Calculated properties

* monoclinic Pd2CuSn [P21/m, #11]: PET-MAD-S 1.6 (machine-learned potential) energy of formation -0.3 eV per atom
* rhombohedral CuInO2 [R3m, #160]: r²SCAN (remark: doubtful: it includes the strain energy of another functional's geometry) energy of formation -1.0 eV per atom